First-principles data

crystal & symmetry & case & functional & remark & E$_{form}$ [eV] \\
\hline
PtCaGe & P31m & neutral platinum self-interstitial (Pt$_{\mathrm{i}}$), 27-atom supercell, referenced to the pure elements & TM & doubtful: it includes the strain energy of another functional's geometry & 1.04 \\
Cs3CuF6 & P-1 & neutral Cs vacancy (8-fold site), 30-atom cell, from the pure elements & SevenNet-0 (machine-learned potential) & doubtful & 4.18 \\
NiCoHfSi$_3$ & R3m & neutral silicon vacancy (VSi) (next to 3 Co and 1 Ni), 24-atom supercell, referenced to the pure elements & HSE & doubtful: it includes the strain energy of another functional's geometry & 1.94 \\
IrMgP & P31m & neutral interstitial oxygen (O$_{\mathrm{i}}$), 27-atom supercell, referenced to the pure elements & HSE & doubtful: it includes the strain energy of another functional's geometry & 0.38 \\
Sc$_4$MgC$_2$S & P$\bar{6}$m2 & neutral sulfur vacancy (VS), 32-atom supercell, referenced to the pure elements & r²SCAN & - & 4.62 \\
TiV3O6 & R3m & neutral C interstitial, 30-atom cell, from the pure elements & r²SCAN & - & 3.83 \\
Co$_8$MoNb$_3$ & P3m1 & neutral interstitial nitrogen (N$_{\mathrm{i}}$), 36-atom supercell, referenced to the pure elements & GGA-PBEsol & - & -0.32 \\
Ir$_3$Ru$_3$W$_2$ & Pm & neutral tungsten antisite on the iridium site (WIr) (site 1 of 3), 32-atom supercell, referenced to the pure elements & r²SCAN & - & 1.59 \\
Zn$_2$IrY$_8$ & P$\bar{1}$ & neutral zinc vacancy (VZn), 33-atom supercell, referenced to the pure elements & HSE & doubtful: it includes the strain energy of another functional's geometry & 1.45 \\
Ga$_4$BAs$_5$ & R3m & neutral gallium antisite on the boron site (GaB), 70-atom supercell, referenced to the pure elements & r2SCAN+D4 & doubtful: it includes the strain energy of another functional's geometry & -2.30 \\
UNi2P2 & I4/mmm & neutral point defect v_Ni, 25-atom cell, from the pure elements & GGA-PBEsol & - & 0.87 \\
Al$_6$AuBa & P4/mmm & neutral aluminum self-interstitial (Al$_{\mathrm{i}}$), 32-atom supercell, referenced to the pure elements & vdW-DF-cx & doubtful: it includes the strain energy of another functional's geometry & 1.17 \\